Computed values

[r2SCAN meta-GGA] interfacial Ge dangling bond (Si₂Ge back-bonds) at SiO2 on unstrained Si0.75Ge0.25(001), 1.4 Å into the Si0.75Ge0.25 from interface 1, total charge +1, reaction: Ge-H + H in a bond of the channel → bare Ge + H2 (remark: one path at one site in one model; the reactants have a lower arrangement; the same calculation in HSE06 missed its lab check): relative IS energy (reference: neutral dangling bond alone + H2 gas + hole at Ev of Si0.75Ge0.25) = 0.35 eV